Calculated properties

monoclinic Ba2TiS4 [P21/m], (10-1) face, outermost layer Ba, subsurface S / r2SCAN+rVV10 / surface formation energy 0.4 J m⁻²
MnFeCo2 [P4/mmm], (101) surface, ending in half a plane of Fe over Co / r2SCAN / surface formation energy 2.6 J m⁻²
scheelite-type YVO4, (101) face, outermost layer Y, subsurface O / r2SCAN / surface formation energy 1.1 J m⁻²
cubic SiO2 [Fd-3m], (100) face, outermost layer a half-occupied layer of O, subsurface Si / r2SCAN / surface formation energy 1.9 J m⁻² [experiment: SiO2 (amorphous): mean surface energy 0.259 J/m² (296 K, surface in air, HF solution calorimetry)]
tetragonal LaMnSbO [P4/nmm], (101) face, outermost layer Sb, subsurface MnO / r2SCAN / surface formation energy 0.9 J m⁻²
orthorhombic Hf2N [Pnnm], (100) face, outermost layer Hf, subsurface N / r2SCAN / surface formation energy 2.9 J m⁻²
tetragonal MgRh4 [I4/m], (110) face, outermost layer a half-occupied layer of Mg, subsurface Rh / r2SCAN / surface formation energy 2.2 J m⁻²
Ho2Ni2Pb [Cmmm], (001) surface, ending in half a plane of Ho over Ni2Pb / r2SCAN / surface formation energy 1.4 J m⁻²